Simulation summary

| compound | system | functional | remark | domain wall energy [mJ/m²] |
|---|---|---|---|---|
| 180° domain wall on the (213̄0) plane in wurtzite AgI | IDB*-type boundary kinked every 2½ cells, advancing by displacement of its kinks, biaxially strained by +3% in the plane normal to the polar axis | HSE06 on r²SCAN+rVV10 geometries | not checked against measurements; the functionals may have ended in unlike forms of the wall | 75.2 |